Computed values

compound & symmetry & system & theory & work function φ [eV] \\
\hline
LaRuIn & P-62m & (10-10) surface, 19.3 Å film & PBEsol & 2.88 \\
(10-10)-oriented hexagonal Al1 Ca1 Mg1 surface & P-62m & thickness t = 20.3 Å & HSE03 & 3.09 \\
(101)-oriented tetragonal Ag2 Pd1 Sc3 surface & P4/mmm & thickness t = 9.5 Å & HISS & 3.44 \\
(101)-oriented tetragonal Ca4 P1 Sn1 surface & P4/mmm & thickness t = 12.3 Å & LDA & 2.03 \\